Calculated properties

(111)-oriented CoSi2 with a bare surface ending in the atomic planes Si, Co, Si, I atom (bonded to Ti, and to Si of the surface) of intact adsorbed TiI4, θ = 0.91 nm⁻² by r2SCAN ΔSCF on r2SCAN+rVV10 geometries (remark: its lab check passed, but had no case like this; partly dissociated, with a bond stretched by over 18%; at best metastable, as a reacted form is lower) -> I 3d5/2 binding energy (referenced to the Fermi level, calibrated to one measured line) 619.38 eV
fluorinated m-HfO2(-111) at a coverage of 18.3 F atoms nm⁻², I atom (bonded to Hf; one of 3 alike) of intact adsorbed HfI4, θ = 0.76 nm⁻² by r2SCAN ΔSCF on r2SCAN+rVV10 geometries (remark: its lab check passed, but had no case like this; the surface is metastable, as it has a lower form; at best metastable, as a reacted form is lower; a bond of the surface opens) -> E_B(I 3d5/2) (adsorbate-free surface E_vac = 0, calibrated to one experimental line) 625.14 eV
clean NiSi(010) surface (indexed in Pnma with b as the shortest axis), I atom (in HfI2; bonded to Hf, and to Ni of the surface; one of 2 alike) of reacted HfI4 (split into HfI2 (on Ni and Si), I (on Ni) and I (on Si)), θ = 0.89 nm⁻² by PBEsol ΔSCF on r2SCAN+rVV10 geometries (remark: its lab check passed, but had no case like this; the thin slab distorts; the surface is metastable, as it has a lower form; other products may be lower) -> I 3d5/2 binding energy (referenced to the Fermi level, calibrated to one measured line) 619.41 eV